Q: What does r²SCAN+rVV10 give for an F atom (bonded to Cl, and to Hf of the surface; F-Cl 1.93 Å, F-surface Hf 2.20 Å) of intact adsorbed ClF3 on clean monoclinic HfO2(-111) surface (coverage 0.76 per nm²) (remark: at best metastable, as a reacted form is lower)?
A: The vertical offset Δz from the highest non-H atom of the pre-adsorption surface is 1.1 Å.

Task: estimate the r²SCAN+rVV10 result for a Cl atom (bonded to Ta; Cl-Ta 2.34 Å; one of 4 alike) of intact adsorbed TaCl5 on Si0.5Ge0.5(100)-(2×1), with one H on each dimer atom (coverage 0.82 per nm²) (remark: one random arrangement of the alloy).
Answer: vertical offset Δz from the highest non-H atom of the pre-adsorption surface 2.1 Å